Simulation summary

Within r2SCAN, decohesion at a (111) layer of sulfur atoms substituting for aluminum in aluminum (Al) in Fm-3m, No. 225 (3.63 S per nm² or 1 per 4 primitive cells of the plane, neutral cell, cut between atomic planes 2.30 Å apart) is found to have a rigid decohesion energy at an opening of 2.2 Å of 1.116 J/m2 and an unrelaxed W_sep at large separation of 1.265 J/m2.

An In atom (bonded to 5 O; 3.68 Å from the defect) at interstitial H (charge -1; as a hydroxyl; nearest metals Zn at 2.3 Å, Zn at 2.5 Å, Zn at 2.7 Å, In at 2.7 Å and In at 2.8 Å) in a-In–Ga–Zn–O with cation ratio In:Ga:Zn = 4:2:3 was studied in r2SCAN (remark: such values missed their lab check, which had only other elements; a learned potential made the glass; it may ionize in a larger cell; metals trap two of the electrons, and in HSE06 such forms are almost never as stable as charge +1), where its ¹¹⁵In quadrupolar coupling constant C_Q equals 117 MHz and its electric field gradient asymmetry parameter equals 0.47.

Si2* dissociation to 2 Si* on Mo(321) was studied in RPBE//rev-vdW-DF2 (remark: an adsorbate's atoms are at most weakly bonded to each other), where its activation energy from the adsorbed reactant equals 0.36 eV.

Within PBEsol (partly with r²SCAN force constants) + T-matrix and Boltzmann transport, substitutional erbium on the carbon site in 3C-SiC in F-43m, #216 (1E20 defects/cm3 of charge +3, Er shifted off its lattice site (interstitial-like, adjacent vacancy), no phonon scattering by carriers, single-mode RTA, 300 K) (remark: the same calculation in r2SCAN missed its lab check on dopants that give free carriers; the defect's scattering is probably a little low; may not be converged in the phonon mesh; from a small supercell, whose images affect the defect strongly) is found to have an upper cutoff frequency for 50% of the cumulative phonon thermal conductivity of 4.7 THz and a phonon MFP Λ at κ_cum/κL = 50% of 83 nm.

Within HSE06 (relaxed in HSE06), interstitial H in amorphous In-Ga-Zn oxide (In:Ga:Zn = 2:2:1) (168-atom sample no. 1) (remark: a learned potential made the glass; not checked against measurements; the RPA puts such levels lower in energy) is found to have a conduction band minimum minus the (+1/-1) transition level from the lowest formation energy over sites in each charge state (only the hydride included for -1) of -0.93 eV and an EC − ε(+1/-1) with each charge state at its lowest-energy site of -0.75 eV.

The reaction OH* + iPrOH → OiPr* + H2O (iPrOH = isopropanol) on model SiOCH: methylated a-SiO2, 2.8 Si-CH3 nm⁻², 1.4 OH nm⁻² (1.45 nm² cell) was studied in r²SCAN+rVV10 (remark: one patch of a glass that a learned potential made; the slab may have a lower form), where its Si-O distance of the bond formed in the reaction, in the product geometry equals 1.61 Å.

Al on Zr's site next to a vacancy of O in HfZrO4 in Pc (polar orthorhombic phase, Hf and Zr in alternate (001) planes, charge +2, spin 1/2, on the O site with 2 Hf and 2 Zr at a mean 2.19 Å, about C1 symmetry, nucleus: Zr with 7 O at 2.04 to 2.51 Å, 2.51 Å from the atom with the most spin) was studied in r²SCAN on HSE06 geometries, where its CQ(⁹¹Zr) equals -38.2 MHz and its site spin magnetisation (Voronoi-cell integration) equals -0.006 electrons.

ruthenium aluminide (RuAl) in Pm-3m, No. 221 (in tension along [110], other stresses relaxed) was studied in r2SCAN (remark: run without spin, though a magnetic state lies lower at the highest stress), where its true tensile stress σ at ε = 1% equals 3.00 GPa, its true tensile stress σ at ε = 2.5% equals 7.26 GPa, its true tensile stress σ at ε = 5% equals 13.7 GPa, its true tensile stress σ at ε = 7.5% equals 19.4 GPa, its true tensile stress σ at ε = 10% equals 24.4 GPa and its true tensile stress σ at ε = 12.5% equals 28.7 GPa.

Within r2SCAN, an O atom (bonded to 1 In and 3 Zn; 3.15 Å from the defect) at an O vacancy holding two H (charge 0; as two H on metals; the missing O was bonded to 1 In and 3 Zn; nearest metals Zn at 2.1 Å, Zn at 2.1 Å, Zn at 2.3 Å, In at 2.3 Å and Zn at 3.2 Å) in amorphous In-Zn-O with In:Zn = 1:3 (remark: such values missed their lab check; a learned potential made the glass) is found to have a ¹⁷O quadrupolar coupling constant C_Q of 2.09 MHz and an electric field gradient asymmetry parameter of 0.15.

Within LAK on r²SCAN geometries, an O atom (bonded to 3 Ga; to 4 Ga without the defect; 3.00 Å from the defect) at an O vacancy (charge +2; the missing O was bonded to 2 Ga; nearest metals Ga at 2.4 Å, Ga at 2.7 Å, Ga at 3.0 Å, Ga at 3.3 Å and Ga at 3.5 Å) in glassy Ga2O3 (remark: such values missed their lab check; a learned potential made the glass) is found to have a ¹⁷O quadrupolar coupling constant C_Q of 3.74 MHz.

Within CCSD(T)//ωB97X-D3(BJ), the formation of the ZrF2Cl⁺/Cl⁻ ion pair in electron collisions with free ZrF2Cl2 molecules (remark: not checked against measurements) is found to have a thermochemical onset at 0 K of 9.43 eV.

1L α-In2Se3 (at -2% biaxial strain, in a form that is polar, but stacked as AbBaC, on the polar form's lattice) was studied in r2SCAN (remark: not checked against measurements), where its ΔE relative to the polar phase equals 9.11 meV per 5-atom cell.

Within LAK on r²SCAN geometries, an O atom (bonded to 1 In, 1 Ga and 1 Zn; 3.40 Å from the defect) at an O vacancy (charge 0; the missing O was bonded to 2 In, 1 Ga and 1 Zn; nearest metals Ga at 1.4 Å, Zn at 1.6 Å, In at 2.5 Å, In at 2.9 Å and Ga at 3.1 Å) in a-InGaZnO4 (low density, 5.53 g/cc) (remark: such values missed their lab check; a learned potential made the glass) is found to have a ¹⁷O quadrupolar coupling constant C_Q of 5.19 MHz.

gaseous NBr3 (name: nitrogen tribromide) was studied in binary-encounter-Bethe (BEB) theory on Hartree-Fock orbitals with an ωB97M-V threshold (remark: not checked against measurements), where its total electron ionization (EI) cross-section maximum equals 13.2 Å² and its electron ionization (EI) cross-section peak energy equals 66 eV.

CaCu5-type SrCu5 (r2SCAN structure) was studied in r²SCAN + SOC, where its Sharvin conductance per unit area through the (0001) plane equals 0.850 ×10¹⁵ S/m², its Sharvin conductance per unit area through the (10-10) plane equals 0.557 ×10¹⁵ S/m², its Sharvin conductance per unit area through the (11-20) plane equals 0.581 ×10¹⁵ S/m² and its Sharvin conductance per unit area through the (10-11) plane equals 0.791 ×10¹⁵ S/m².

Within rev-vdW-DF2//r²SCAN+rVV10, tricarbonyl(trimethylenemethane)ruthenium adsorbed on a full inhibitor layer of aniline (bound by aniline → aniline*; 1.8 per nm²) on bare Pt(111) (1.67 nm² cell) (remark: not checked against measurements; it binds more strongly between the inhibitors) is found to have an energy change on adsorption of the intact molecule (negative if bound) of -0.57 eV.

a C dangling bond (backed by three Si, a C adatom over a second-layer C) with added H near the interface of SiO2 on the polar faces of 4H-SiC (model 2) (0.4 Å into the amorphous SiO2 from interface 1, the Si face, (0001), of 4H-SiC against SiO2) was studied in HSE06 (remark: one site in one model; the defect moves or rebonds away from this site), where its M_tot (spin) for charge state +1 equals 1 μ_B and its maximum Hirshfeld spin moment on a single atom (Si), charge state +1 equals 0.53 μ_B.

Within rev-vdW-DF2//r²SCAN+rVV10, tricarbonyl(trimethylenemethane)ruthenium adsorbed on a full inhibitor layer of isopropanol (bound by iPrOH → C3H7O* + ½ H2; 3.8 per nm²) on clean Ru(0001) (1.57 nm² cell) (remark: not checked against measurements; it binds more strongly between the inhibitors) is found to have an energy change on adsorption of the intact molecule (negative if bound) of -0.36 eV.

Within r²SCAN+rVV10, one Kr atom in amorphous silicon nitride with 20 at.% incorporated H (SiN:H, simulated as Si44N62H26) (at one cell's bottleneck, in a ring of 6 Si and 6 N atoms, centred 0.92 Å from the nearest atom of the undisturbed glass, closest contact Kr to H 2.26 Å, at the transition state) (remark: the glass is a bond-switching model) is found to have a Bader atomic charge Q(Kr) of -0.02 e, a largest atomic displacement u_max (glass atoms only) of 1.50 Å and a strain energy E_strain of the host glass of 2.46 eV.

Within detailed balance with unit sticking on r²SCAN+rVV10//rev-vdW-DF2, SiHF3 on Si-terminated Mo5Si3(110) (remark: the same calculation in rev-vdW-DF2 missed its lab check on binding energies; some starts fell apart, so it may be short-lived) is found to have a log10 of the thermal desorption rate constant k_des in s⁻¹ at 200 °C of 12.7, a log10 of the thermal desorption rate constant k_des in s⁻¹ at 300 °C of 13.0 and a log10 of the thermal desorption rate constant k_des in s⁻¹ at 400 °C of 13.2.

The reaction Ru(tmm)(CO)3 → Ru(tmm)(CO)2* + CO* (Ru(tmm)(CO)3 = tricarbonyl(trimethylenemethane)ruthenium) at a full inhibitor layer of butanethiol (bound by BuSH → C4H9S* + ½ H2; 6.1 per nm²) on clean Co(0001) (1.47 nm² cell) was studied in r²SCAN+rVV10 (remark: not checked against measurements; other bonds change too; the inhibitors move aside, over an unknown barrier; the top may be a constrained point on the way into the layer), where its saddle-point energy relative to the isolated reactants equals 6.49 eV and its transition-state destabilization by the inhibitor (positive if raised), inhibited minus uninhibited surface at their respective best sites equals 9.17 eV.

Within r²SCAN with HSE06 band edges, aluminum at the silicon position (AlSi) in alpha-silicon nitride (on the 6c site with 4 N neighbours at a mean 1.73 Å, in the growth that favours it most, with chemical potentials relative to the elements of -2.23 eV for Al and -1.6 eV for Si) (remark: the defect may not keep this charge in a larger cell; not checked against measurements) is found to have an E_form at the VBM (q = +1) of 2.53 eV.

WCl6(ads) on bare cubic-phase TaN(100), distorted (coverage 0.65 per nm², intact) was studied in vdW-DF2 (remark: the thin slab distorts; the surface is metastable, as it has a lower form; at best metastable, as a reacted form is lower in r2SCAN+rVV10), where its shortest bond from adsorbate Cl to surface Ta equals 2.54 Å.

One Ne atom in porous organosilicate glass (SiCOH) with a CH3:Si ratio of 2:3 (Si27C18O45H54 model) was studied in rev-vdW-DF2 on r²SCAN+rVV10 geometries (remark: not checked against measurements; the glass is a bond-switching model; in some cells what the saddle joins is unconfirmed, or a lower path may be missing, or the top is approximate, as no saddle converged), where its median percolation barrier for permeation through 5 glass cells, each measured from the free gas equals -0.04 eV and its overall diffusion barrier along the optimal minimum-energy path (MEP) through the glass, referenced to the lowest-energy site (5-cell median) equals 0.03 eV.